Simulation summary

formula; symmetry; system; experiment; method; remark; energy of formation [eV/atom]
CSi₅; No. 38; -; -; DFT (PBE); -; 0.28
GeHfN₈Si₃Sn; No. 6; -; -; MACE-MPA-0 (machine-learned potential); -; -0.69
MoNbS₂Se₂; No. 6; -; -; MACE-MPA-0 (machine-learned potential); doubtful: it includes the strain energy of another functional's geometry; -0.83
sphalerite-type CdSe; -; -; CdSe (wurtzite, P63mc): formation enthalpy = -34.6 kcal/mol (298 K); DFT (r2SCAN); -; -0.75
NbS₂Te₆W₃; -; 2D form; -; DFT (PBEsol); -; -0.35
La₃Rh₃Sb₂Sn; No. 38; -; -; MACE-MPA-0 (machine-learned potential); -; -0.96
PbRuO3; I4/mcm; -; -; DFT (PBE); doubtful: it includes the strain energy of another functional's geometry; -0.98
ordered AlTe₀.₅Se₀.₅; No. 187; -; -; r2SCAN+D4; -; -0.60
CdMgO₃Zn; No. 36; -; -; DFT-LDA; doubtful: it includes the strain energy of another functional's geometry; -1.89
O₂Si; No. 82; -; O2Si (α-quartz, P3121): formation enthalpy = -217 kcal/mol; MACE-MPA-0 (machine-learned potential); doubtful; -2.98
InLa₂Ni₂; No. 127; -; -; PET-OMat-S (machine-learned potential); -; -0.45
Cs₂FH; No. 166; -; -; DFT (PBE); -; -1.41